DFT results

crystal  symmetry  system  method  remark  295 K Hall concentration (unsigned, from the mean Hall coefficient) [×10²² cm⁻³]  Hall mobility per nm of mean free path at 295 K [cm2/V·s]
LaPtGe  I41md  r2SCAN structure  PBEsol + Boltzmann transport with a constant mean free path  the same calculation in r2SCAN missed its lab check  2.99  0.937
L12 Al$_3$Lu  -  geometry optimized at the r²SCAN level  r2SCAN+SOC + Boltzmann transport with a constant mean free path  the same calculation in r2SCAN missed its lab check  9.18  0.511
D03 LaMg$_3$  -  geometry optimized at the r²SCAN level  LAK + Boltzmann transport with a constant mean free path  the same calculation in r2SCAN missed its lab check  2.98  1.17
BaMg$_2$Sn$_2$  P4/nmm  geometry optimized at the r²SCAN level  r2SCAN+SOC + Boltzmann transport with a constant mean free path  the same calculation in r2SCAN missed its lab check; may not be converged; so anisotropic that a polycrystal's value can lie far from the mean  3.89  0.302
BaRh$_2$B$_2$  I4/mmm  geometry optimized at the r²SCAN level  PBEsol + Boltzmann transport with a constant mean free path  the same calculation in r2SCAN missed its lab check; the mean Hall coefficient's sign depends on the scattering that is assumed  1.98  1.11
LaRhSn  P$\bar{6}$2m  geometry optimized at the r²SCAN level  PBEsol + Boltzmann transport with a constant mean free path  the same calculation in r2SCAN missed its lab check  3.91  0.770
Pd$_3$Te$_2$  Cmcm  crystal structure from r2SCAN, cell edges a, c, b in order of increasing length  HSE06 + Boltzmann transport with a constant mean free path  the same calculation in r2SCAN missed its lab check; so anisotropic that a polycrystal's value can lie far from the mean  4.17  1.13
LaPdSb  P6$_3$/mmc  geometry optimized at the r²SCAN level  r2SCAN+SOC + Boltzmann transport with a constant mean free path  the same calculation in r2SCAN missed its lab check; without dispersion, so weakly bound layers or chains may lie too far apart; so anisotropic that a polycrystal's value can lie far from the mean  0.381  1.10